First-principles data

GaNiO8W2 in Pc by r2SCAN+U → phonon mean free path at 50% cumulative lattice thermal conductivity at 300 K (BTE, r2SCAN+U) 44.8 nm, four-phonon scattering fraction for heat-carrying modes at 300 K from the Boltzmann transport equation with r2SCAN+U 4.1 %
AlCoMg30O32 in P4/mmm by r2SCAN+U → phonon mean free path at 50% cumulative lattice thermal conductivity at 300 K (BTE, r2SCAN+U) 255.1 nm, four-phonon scattering fraction for heat-carrying modes at 300 K from the Boltzmann transport equation with r2SCAN+U 3.8 %
AlFeLa2O6 in R-3 by r2SCAN+U → phonon mean free path at 50% cumulative lattice thermal conductivity at 300 K (BTE, r2SCAN+U) 3.3 nm, four-phonon scattering fraction for heat-carrying modes at 300 K from the Boltzmann transport equation with r2SCAN+U 15.4 %
MnSnF6 in R-3 by r2SCAN+U → phonon mean free path at 50% cumulative lattice thermal conductivity at 300 K (BTE, r2SCAN+U) 11.8 nm, four-phonon scattering fraction for heat-carrying modes at 300 K from the Boltzmann transport equation with r2SCAN+U 18.9 %
Fe13O15 in P-1 by r2SCAN+U → phonon mean free path at 50% cumulative lattice thermal conductivity at 300 K (BTE, r2SCAN+U) 26.9 nm, four-phonon scattering fraction for heat-carrying modes at 300 K from the Boltzmann transport equation with r2SCAN+U 5.8 %, normalised phonon thermal conductivity κ_ph/κ_ph,bulk at grain size d = 50 nm and T = 300 K (r2SCAN+U) 69.9 %
AgCrO4 in P-1 by r2SCAN+U → phonon mean free path at 50% cumulative lattice thermal conductivity at 300 K (BTE, r2SCAN+U) 12.7 nm, four-phonon scattering fraction for heat-carrying modes at 300 K from the Boltzmann transport equation with r2SCAN+U 21.1 %
GaCrO3 in C2/c by r2SCAN+U → phonon mean free path at 50% cumulative lattice thermal conductivity at 300 K (BTE, r2SCAN+U) 111.7 nm, four-phonon scattering fraction for heat-carrying modes at 300 K from the Boltzmann transport equation with r2SCAN+U 4.4 %
Cd3CoFe8O16 in P-4m2 by r2SCAN+U → phonon mean free path at 50% cumulative lattice thermal conductivity at 300 K (BTE, r2SCAN+U) 119.8 nm, four-phonon scattering fraction for heat-carrying modes at 300 K from the Boltzmann transport equation with r2SCAN+U 4.0 %